DFT results

formula & symmetry & system & theory & remark & result \\
\hline
delafossite copper indium oxide & No. 166 & - & revPBE & doubtful & reciprocal of the direction-averaged inverse hole effective mass 3.190 mₑ \\
YPt2Si2 & No. 139 & - & PBE & - & cell volume per atom 17.4 Å3/atom \\
Sc2GaN3 & No. 12 & with the lattice vectors of Sc2InN3 & PBE & - & mean nearest-neighbor separation 2.252 Å; average Ga-site bond length (6 nearest neighbors) 2.274 Å \\
cubic perovskite CaSnO3 & Pm-3m & - & PBE0@PBE & - & calculated minimum direct energy gap 5.688 eV \\